At the rev-vdW-DF2//r2SCAN+rVV10 level, iPrOH adsorbed on chlorinated monoclinic HfO2(-111), with 2.3 terminal Cl and 6.9 bridging Cl per nm² (adsorbed as the whole molecule, 0.76 per square nanometre) (remark: not checked against measurements) shows an adsorption energy (negative if bound) of -0.53 eV.

According to RPBE-D3//r2SCAN+rVV10, WF6 adsorbed on α-cristobalite SiO2(101) with 4.9 F per nm² (coverage 0.61 per nm², intact) (remark: not checked against measurements) has an adsorption energy (negative if bound) of -0.27 eV.

At the HSE06-D3//r2SCAN+rVV10 level, SiMe3(NEt2) adsorbed on Si(100)-(2×1), with one H on each dimer atom (adsorbed as the whole molecule, 0.85 per square nanometre) (remark: not checked against measurements) shows an adsorption energy (negative if bound) of -0.69 eV.

According to RPBE//rev-vdW-DF2, Ru(EtCp)(dmpd) adsorbed on Ru(0001) precovered with 1.3 dmpd per nm² (1.59 nm² cell, dmpd: 2,4-dimethylpentadienyl) (remark: the same calculation in rev-vdW-DF2 missed its lab check on clean surfaces) has an adsorption energy (negative if bound) of 0.93 eV.